We ran transition-state theory on r²SCAN+rVV10 on the reaction O-H* + Hf(NEtMe)4 → O-Hf(NEtMe)3* + HNEtMe (Hf(NEtMe)4 = tetrakis(ethylmethylamido)hafnium) on OH-terminated 4H-SiC(0001) (one OH per surface Si atom) (surface cell area 1.80 nm², p = 10 Pa) (remark: this method missed its lab check on sticking probabilities; on the hexagonally stacked one of this polytype's two terraces) and found that its log10 of the net turnover frequency in s⁻¹ at 150 °C, neglecting competing reactions is 3.8, its log10 of the net turnover frequency in s⁻¹ at 250 °C, neglecting competing reactions is 2.6, its log10 of the net turnover frequency in s⁻¹ at 350 °C, neglecting competing reactions is 1.7 and its log10 of the net turnover frequency in s⁻¹ at 450 °C, neglecting competing reactions is 1.0.
When the reaction Ru(tmm)(CO)3 → Ru(tmm)(CO)2* + CO* (Ru(tmm)(CO)3 = tricarbonyl(trimethylenemethane)ruthenium) at a full inhibitor layer of butylphosphonic acid (bound by BuPO3H2 → PC4H10O3* + ½ H2; 4.8 per nm²), less one molecule per cell, on clean (111) surface of platinum (surface cell area 1.67 nm², p = 10 Pa) is calculated with transition-state theory on optB88-vdW//r²SCAN+rVV10 (remark: not checked against measurements; from a constrained structure, not a true saddle; the reference layer relaxed to a lower form; the top may be a constrained point on the way into the layer; with estimated vibrations), the log10 of the net turnover frequency in s⁻¹ at 150 °C, neglecting competing reactions is -18.1, the log10 of the net turnover frequency in s⁻¹ at 250 °C, neglecting competing reactions is -15.0 and the log10 of the net turnover frequency in s⁻¹ at 350 °C, neglecting competing reactions is -12.8.
When the reaction Hf(NMe2)4 → HfC8H24N4(H)* (in which the surface's O-H bond parts, with what it took from the surface in brackets; Hf(NMe2)4 = tetrakis(dimethylamido)hafnium) at a full inhibitor layer of pinacolborane (bound by HBpin + H* → BC6H12O2* + H2; 3.3 per nm²) on amorphous HfO2 surface with an OH density of 6.7 nm⁻² (surface cell area 1.19 nm², p = 10 Pa) is calculated with transition-state theory on HSE06-D3(BJ)//r²SCAN+rVV10 (remark: not checked against measurements; a higher saddle may lie on the way; one patch of a glass that a learned potential made; the product can fall back, so it assumes a further step that takes 1 s; with estimated vibrations), the log10 of the net turnover frequency in s⁻¹ at 150 °C, neglecting competing reactions is -42.8, the log10 of the net turnover frequency in s⁻¹ at 250 °C, neglecting competing reactions is -38.6 and the log10 of the net turnover frequency in s⁻¹ at 350 °C, neglecting competing reactions is -35.7.
When the reaction [C6H13S]* + MoCl5 → Cl* + [C6H13S]MoCl4 at a full inhibitor layer of hexanethiol (bound by HexSH → C6H13S* + ½ H2; 5.6 per nm²), less one molecule per cell, on clean TiN(100) (surface cell area 1.78 nm², p = 10 Pa) is calculated with transition-state theory on optB88-vdW//r²SCAN+rVV10 (remark: not checked against measurements; from a constrained structure, not a true saddle; the adsorbed precursor is ionized, so this holds only at about one per cell; the products lie above the transition state; with estimated vibrations), the log10 of the net turnover frequency in s⁻¹ at 400 °C, neglecting competing reactions is 0.3 and the log10 of the net turnover frequency in s⁻¹ at 550 °C, neglecting competing reactions is -0.1.
When the reaction Ge2H6 → GeH2(GeH3)* + H* on clean p(2×2)-reconstructed Ge(100) surface with asymmetric dimers (surface cell area 1.28 nm², p = 10 Pa) is calculated with transition-state theory on HSE06-D3(BJ)//r²SCAN+rVV10 (remark: r2SCAN+rVV10 missed its lab check on sticking probabilities; a lower path may exist; the product can fall back, so it assumes a further step that takes 1 s), the log10 of the net turnover frequency in s⁻¹ at 150 °C, neglecting competing reactions is 2.1, the log10 of the net turnover frequency in s⁻¹ at 250 °C, neglecting competing reactions is 1.7, the log10 of the net turnover frequency in s⁻¹ at 350 °C, neglecting competing reactions is 1.3 and the log10 of the net turnover frequency in s⁻¹ at 450 °C, neglecting competing reactions is -0.1.
We ran transition-state theory on r²SCAN+rVV10 on the reaction HfCl4 → HfCl3* + Cl* at a full inhibitor layer of (dimethylamino)trimethylsilane (bound by SiMe3(NMe2) + H* → SiC3H9* + C2H7N; 2.8 per nm²), less one molecule per cell, on wurtzite CoO(0001) with 5.7 bridging OH per nm² (a model of cobalt's native oxide) (1.40 nm² cell, gas at 10 Pa) (remark: not checked against measurements; the product can fall back, so it assumes a further step that takes 1 s; with estimated vibrations) and found that its log10 of the net turnover frequency in s⁻¹ at 150 °C, neglecting competing reactions is 1.2, its log10 of the net turnover frequency in s⁻¹ at 250 °C, neglecting competing reactions is 1.2 and its log10 of the net turnover frequency in s⁻¹ at 350 °C, neglecting competing reactions is 1.2.
We ran transition-state theory on optB88-vdW//r²SCAN+rVV10 on the reaction Hf(NMe2)4 → Hf(NMe2)3* + NMe2* (Hf(NMe2)4 = tetrakis(dimethylamido)hafnium) at a full inhibitor layer of butylsilane (bound by SiH3(nBu) → SiC4H10* + H2; 6.3 per nm²) on bare Ru(0001) (1.57 nm² cell, gas at 10 Pa) (remark: not checked against measurements; a surface atom is drawn up, over an unknown barrier; from a constrained structure, not a true saddle; its electronic state is in doubt; the final products' energy is unknown; the inhibitors move aside, over an unknown barrier; the reference layer relaxed to a lower form; with estimated vibrations) and found that its log10 of the net turnover frequency in s⁻¹ at 150 °C, neglecting competing reactions is -80.0, its log10 of the net turnover frequency in s⁻¹ at 250 °C, neglecting competing reactions is -66.0 and its log10 of the net turnover frequency in s⁻¹ at 350 °C, neglecting competing reactions is -56.5.
We ran transition-state theory on r²SCAN+rVV10 on the reaction [C6H5N]H* + SiH3(NiPr2) → [C6H5N]SiH3* + HNiPr2 (SiH3(NiPr2) = (diisopropylamino)silane) at a full inhibitor layer of aniline (bound by aniline → C6H6N* + ½ H2; 2.7 per nm²) on clean (110) surface of tungsten (surface cell area 1.48 nm², p = 10 Pa) (remark: not checked against measurements; an unconfirmed saddle; other bonds change too; the true top may be higher; with estimated vibrations) and found that its log10 of the net turnover frequency in s⁻¹ at 150 °C, neglecting competing reactions is 4.3, its log10 of the net turnover frequency in s⁻¹ at 250 °C, neglecting competing reactions is 4.3 and its log10 of the net turnover frequency in s⁻¹ at 350 °C, neglecting competing reactions is 4.3.